{"compound": "amorphous In-Ga-Zn oxide (In:Ga:Zn = 2:1:3)", "system": "Zn atom (bonded to 4 O; 3.03 Å from the defect) at interstitial H (charge +1; as a hydroxyl; nearest metals In at 2.5 Å, In at 2.6 Å, Ga at 2.6 Å, Zn at 2.7 Å and In at 2.7 Å)", "method": "LAK on r²SCAN geometries", "remark": "such values missed their lab check; a learned potential made the glass", "electric quadrupole interaction constant C_Q(⁶⁷Zn) [MHz]": 20.2}
{"compound": "In-Zn-O in the amorphous phase (In:Zn at. ratio 1:2)", "system": "Zn atom (bonded to 4 O; 2.12 Å from the defect) at an O vacancy (charge 0; the missing O was bonded to 5 Zn; nearest metals Zn at 1.7 Å, Zn at 1.8 Å, Zn at 2.0 Å, Zn at 2.1 Å and Zn at 2.5 Å)", "method": "HSE06 on r²SCAN geometries", "remark": "such values missed their lab check; a learned potential made the glass; it may ionize in a larger cell", "electric quadrupole interaction constant C_Q(⁶⁷Zn) [MHz]": 21.8}
{"compound": "Ga-Zn-O in the amorphous phase (Ga:Zn at. ratio 1:1)", "system": "Zn atom (bonded to 4 O; 2.60 Å from the defect) at interstitial H (charge +1; as a hydroxyl; nearest metals Ga at 2.4 Å, Zn at 2.6 Å, Zn at 2.9 Å, Ga at 3.2 Å and Zn at 3.2 Å)", "method": "HSE06 on r²SCAN geometries", "remark": "such values missed their lab check; a learned potential made the glass; includes a lasting rearrangement of the glass", "electric quadrupole interaction constant C_Q(⁶⁷Zn) [MHz]": 31.1}
{"compound": "amorphous multicomponent oxide with In, Ga and Zn cations in a mole ratio of 3:2:1", "system": "Zn atom (bonded to 4 O at 1.88 to 2.19 Å), defect-free, melt-quenched sample 7", "method": "LAK on r²SCAN geometries", "remark": "such values missed their lab check; a learned potential made the glass", "electric quadrupole interaction constant C_Q(⁶⁷Zn) [MHz]": 32.7}
{"compound": "amorphous In-Ga-Zn oxide (In:Ga:Zn = 1:1:2)", "system": "Zn atom (bonded to 4 O; 3.67 Å from the defect) at an O vacancy (charge +2; the missing O was bonded to 1 Ga and 3 Zn; nearest metals Zn at 1.7 Å, Zn at 2.4 Å, Ga at 2.4 Å, Zn at 3.0 Å and Ga at 3.3 Å)", "method": "r2SCAN", "remark": "such values missed their lab check; a learned potential made the glass; includes a lasting rearrangement of the glass", "electric quadrupole interaction constant C_Q(⁶⁷Zn) [MHz]": -19.3, "asymmetry ηQ of the quadrupole coupling tensor": 0.42}
{"compound": "Ga-Zn-O in the amorphous phase (Ga:Zn at. ratio 2:1)", "system": "Zn atom (bonded to 4 O at 1.90 to 2.03 Å), defect-free, melt-quenched sample 7", "method": "LAK on r²SCAN geometries", "remark": "such values missed their lab check; a learned potential made the glass", "electric quadrupole interaction constant C_Q(⁶⁷Zn) [MHz]": 24.8}
{"compound": "In-Zn-O in the amorphous phase (In:Zn at. ratio 1:5)", "system": "Zn atom (bonded to 4 O; to 5 O without the defect; 2.55 Å from the defect) at an O vacancy holding one H (charge +1; as H on metal; the missing O was bonded to 4 Zn; nearest metals Zn at 1.9 Å, Zn at 2.0 Å, Zn at 2.0 Å, Zn at 2.6 Å and In at 3.0 Å)", "method": "HSE06 on r²SCAN geometries", "remark": "such values missed their lab check; a learned potential made the glass", "electric quadrupole interaction constant C_Q(⁶⁷Zn) [MHz]": -20.2}
{"compound": "amorphous multicomponent oxide with In, Ga and Zn cations in a mole ratio of 1:2:1", "system": "Zn atom (bonded to 4 O at 1.91 to 2.18 Å), defect-free, melt-quenched sample 8", "method": "r²SCAN with semicore states", "remark": "such values missed their lab check; a learned potential made the glass", "electric quadrupole interaction constant C_Q(⁶⁷Zn) [MHz]": 32.9}
{"compound": "amorphous In-Ga-Zn oxide (In:Ga:Zn = 2:1:1)", "system": "Zn atom (bonded to 4 O; 2.89 Å from the defect) at interstitial H (charge +1; as a hydroxyl; nearest metals Zn at 2.5 Å, In at 2.6 Å, Zn at 2.7 Å, Ga at 2.9 Å and Zn at 2.9 Å)", "method": "LAK on r²SCAN geometries", "remark": "such values missed their lab check; a learned potential made the glass; includes a lasting rearrangement of the glass", "electric quadrupole interaction constant C_Q(⁶⁷Zn) [MHz]": 24.3}
{"compound": "In-Zn-O in the amorphous phase (In:Zn at. ratio 1:3)", "system": "Zn atom (bonded to 4 O at 1.94 to 2.05 Å) (the higher in coupling of 2 such), defect-free, melt-quenched sample 5", "method": "LAK on r²SCAN geometries", "remark": "such values missed their lab check; a learned potential made the glass", "electric quadrupole interaction constant C_Q(⁶⁷Zn) [MHz]": 15.4}
{"compound": "Ga-Zn-O in the amorphous phase (Ga:Zn at. ratio 1:5)", "system": "Zn atom (bonded to 5 O; 3.70 Å from the defect) at interstitial H (charge -1; as a hydroxyl; nearest metals Zn at 2.5 Å, Zn at 2.5 Å, Zn at 2.6 Å, Zn at 2.6 Å and Zn at 2.9 Å)", "method": "LAK on r²SCAN geometries", "remark": "such values missed their lab check; a learned potential made the glass; it may ionize in a larger cell; metals trap two of the electrons, and in HSE06 such forms are almost never as stable as charge +1; includes a lasting rearrangement of the glass", "electric quadrupole interaction constant C_Q(⁶⁷Zn) [MHz]": -35.7}
{"compound": "a-InGaZnO4 (cooling rate 270 K/ps)", "system": "Zn atom (bonded to 4 O; 3.36 Å from the defect) at an O vacancy (charge +2; the missing O was bonded to 1 In, 1 Ga and 1 Zn; nearest metals Zn at 1.9 Å, In at 2.2 Å, Zn at 2.5 Å, Ga at 3.1 Å and Zn at 3.4 Å)", "method": "LAK on r²SCAN geometries", "remark": "such values missed their lab check; a learned potential made the glass; includes a lasting rearrangement of the glass", "electric quadrupole interaction constant C_Q(⁶⁷Zn) [MHz]": 28.4}
{"compound": "amorphous multicomponent oxide with In, Ga and Zn cations in a mole ratio of 1:3:2", "system": "Zn atom (bonded to 4 O at 1.98 to 2.01 Å), defect-free, melt-quenched sample 8", "method": "LAK on r²SCAN geometries", "remark": "such values missed their lab check; a learned potential made the glass", "electric quadrupole interaction constant C_Q(⁶⁷Zn) [MHz]": -13.0}
{"compound": "In-Zn-O in the amorphous phase (In:Zn at. ratio 1:1)", "system": "Zn atom (bonded to 3 O; to 4 O without the defect; 2.53 Å from the defect) at interstitial H (charge -1; as a hydroxyl; nearest metals Zn at 2.5 Å, In at 2.6 Å, In at 2.8 Å, Zn at 2.8 Å and In at 3.5 Å)", "method": "r2SCAN", "remark": "such values missed their lab check; a learned potential made the glass; it may ionize in a larger cell; metals trap two of the electrons, and in HSE06 such forms are almost never as stable as charge +1; includes a lasting rearrangement of the glass", "electric quadrupole interaction constant C_Q(⁶⁷Zn) [MHz]": 48.9, "asymmetry ηQ of the quadrupole coupling tensor": 0.37}
{"compound": "Ga-Zn-O in the amorphous phase (Ga:Zn at. ratio 5:1)", "system": "Zn atom (bonded to 5 O at 2.01 to 2.13 Å), defect-free, melt-quenched sample 4", "method": "r²SCAN with semicore states", "remark": "such values missed their lab check; a learned potential made the glass; the sign means little, as η is near 1", "electric quadrupole interaction constant C_Q(⁶⁷Zn) [MHz]": 8.9}
{"compound": "amorphous In-Zn oxide (In:Zn = 2:1)", "system": "Zn atom (bonded to 4 O; 3.73 Å from the defect) at an O vacancy holding one H (charge -1; as H on metal; the missing O was bonded to 3 In; nearest metals In at 1.8 Å, In at 2.0 Å, In at 3.0 Å, In at 3.5 Å and Zn at 3.5 Å)", "method": "HSE06 on r²SCAN geometries", "remark": "such values missed their lab check; a learned potential made the glass; it may ionize in a larger cell; metals trap two of the electrons, and in HSE06 such forms are almost never as stable as charge +1; includes a lasting rearrangement of the glass; the sign means little, as η is near 1", "electric quadrupole interaction constant C_Q(⁶⁷Zn) [MHz]": -16.1}
{"compound": "amorphous multicomponent oxide with In, Ga and Zn cations in a mole ratio of 1:4:1", "system": "Zn atom (bonded to 4 O; 2.44 Å from the defect) at interstitial H (charge +1; as a hydroxyl; nearest metals Ga at 2.4 Å, Ga at 2.4 Å, Zn at 2.4 Å, Ga at 2.8 Å and Zn at 3.1 Å)", "method": "r2SCAN", "remark": "such values missed their lab check; a learned potential made the glass", "electric quadrupole interaction constant C_Q(⁶⁷Zn) [MHz]": -34.6, "asymmetry ηQ of the quadrupole coupling tensor": 0.66}
{"compound": "amorphous multicomponent oxide with In, Ga and Zn cations in a mole ratio of 1:3:6", "system": "Zn atom (bonded to 4 O; 3.47 Å from the defect) (the higher in coupling of 2 such) at an O vacancy holding one H (charge -1; as H on metal; the missing O was bonded to 1 Ga and 3 Zn; nearest metals Zn at 1.5 Å, Ga at 1.7 Å, Zn at 2.0 Å, Zn at 2.3 Å and Ga at 3.5 Å)", "method": "LAK on r²SCAN geometries", "remark": "such values missed their lab check; a learned potential made the glass; metals trap two of the electrons, and in HSE06 such forms are almost never as stable as charge +1", "electric quadrupole interaction constant C_Q(⁶⁷Zn) [MHz]": 28.3}
{"compound": "amorphous Ga-Zn oxide (Ga:Zn = 1:2)", "system": "Zn atom (bonded to 4 O at 1.92 to 2.12 Å), defect-free, quenched sample 6", "method": "r²SCAN with semicore states", "remark": "such values missed their lab check; a learned potential made the glass", "electric quadrupole interaction constant C_Q(⁶⁷Zn) [MHz]": 28.2}
{"compound": "amorphous multicomponent oxide with In, Ga and Zn cations in a mole ratio of 2:1:2", "system": "Zn atom (bonded to 4 O at 1.87 to 2.17 Å), defect-free, melt-quenched sample 6", "method": "LAK on r²SCAN geometries", "remark": "such values missed their lab check; a learned potential made the glass", "electric quadrupole interaction constant C_Q(⁶⁷Zn) [MHz]": 34.0}
{"compound": "amorphous In-Ga-Zn oxide (In:Ga:Zn = 5:1:6)", "system": "Zn atom (bonded to 4 O; 3.48 Å from the defect) at an O vacancy holding one H (charge -1; as H on metal; the missing O was bonded to 2 In and 2 Zn; nearest metals Zn at 2.0 Å, In at 2.0 Å, Zn at 2.2 Å, In at 2.4 Å and Zn at 3.1 Å)", "method": "HSE06 on r²SCAN geometries", "remark": "such values missed their lab check; a learned potential made the glass; it may ionize in a larger cell; metals trap two of the electrons, and in HSE06 such forms are almost never as stable as charge +1; the sign means little, as η is near 1", "electric quadrupole interaction constant C_Q(⁶⁷Zn) [MHz]": -18.6}
{"compound": "amorphous In-Ga-Zn oxide (In:Ga:Zn = 3:1:1)", "system": "Zn atom (bonded to 4 O; 2.69 Å from the defect) at an O vacancy holding one H (charge +1; as H on metal; the missing O was bonded to 2 In, 1 Ga and 1 Zn; nearest metals Ga at 1.8 Å, Zn at 2.3 Å, In at 2.6 Å, In at 2.9 Å and In at 3.1 Å)", "method": "r2SCAN", "remark": "such values missed their lab check; a learned potential made the glass; the sign means little, as η is near 1", "electric quadrupole interaction constant C_Q(⁶⁷Zn) [MHz]": 18.8, "asymmetry ηQ of the quadrupole coupling tensor": 0.97}
{"compound": "amorphous multicomponent oxide with In, Ga and Zn cations in a mole ratio of 4:1:1", "system": "Zn atom (bonded to 4 O; 3.51 Å from the defect) at an O vacancy holding one H (charge -1; as H on metal; the missing O was bonded to 2 In, 1 Ga and 1 Zn; nearest metals Zn at 2.0 Å, In at 2.2 Å, In at 2.3 Å, Ga at 2.5 Å and Ga at 3.3 Å)", "method": "HSE06 on r²SCAN geometries", "remark": "such values missed their lab check; a learned potential made the glass; it may ionize in a larger cell; metals trap two of the electrons, and in HSE06 such forms are almost never as stable as charge +1", "electric quadrupole interaction constant C_Q(⁶⁷Zn) [MHz]": 14.6}
{"compound": "amorphous multicomponent oxide with In, Ga and Zn cations in a mole ratio of 4:2:3", "system": "Zn atom (bonded to 4 O; to 5 O without the defect; 3.50 Å from the defect) at an O vacancy with one H 2.8 Å away (charge -1; as H on metal; the missing O was bonded to 3 In; the metals nearest to the vacant site are In at 1.9 Å, In at 2.0 Å, In at 2.5 Å, In at 3.1 Å and In at 3.2 Å)", "method": "r2SCAN", "remark": "such values missed their lab check; a learned potential made the glass; metals trap two of the electrons, and in HSE06 such forms are almost never as stable as charge +1; the sign means little, as η is near 1", "electric quadrupole interaction constant C_Q(⁶⁷Zn) [MHz]": -13.6, "asymmetry ηQ of the quadrupole coupling tensor": 0.93}